First-principles data

| compound | symmetry | case | method | remark | result |
|---|---|---|---|---|---|
| MgSr<sub>2</sub>TeO<sub>6</sub> | C2/m | Se<sub>O</sub> (5-fold site), 1 out of 24 | r2SCAN+rVV10 | doubtful: it includes the strain energy of another functional's geometry | substitution energy 5.6 eV |
| Cu<sub>2</sub>Y<sub>3</sub>Mg<sub>4</sub> (100) | C2/m | 7.7 Å thin film | HSE06 | - | theoretical electronic band gap 0.0 eV |
| Cs2MgPb | Cmcm | neutral He interstitial, 32-atom cell | HSE06 | - | greatest distance moved by any host atom 0.063 Å |
| Fe<sub>2</sub>CrV | F-43m | W<sub>Cr</sub>, 1 out of 8 | PBEsol | - | lattice constant a 5.659 Å; average distance from the impurity site to the 8 nearest atoms 2.503 Å; change in cell volume per atom 1.444 % |